| Compound | Space group | Case | Functional | Remark | Result |
|---|---|---|---|---|---|
| TiV₃C (titanium vanadium carbide) | Pnma | Clᵢ defect | r²SCAN | in a cell of 40 atoms | interstitial chlorine binding energy 0.23 eV; change in cell volume induced by one extra chlorine atom 14.7 Å3 |
| rubidium aluminate (RbAlO₂) | Pbca | - | r²SCAN | - | ρ 3.89 g/cm^3; formation energy with respect to competing phases -161 meV per atom; cohesive energy of the solid 5.29 eV per atom |
| YPS | Pnma | - | r²SCAN | - | ΔHf -1.80 eV per atom |
| Ba₃Sn₂O₇ (barium tin oxide) | I4/mmm | - | r²SCAN | - | ε∞ (r2SCAN) 4.11 |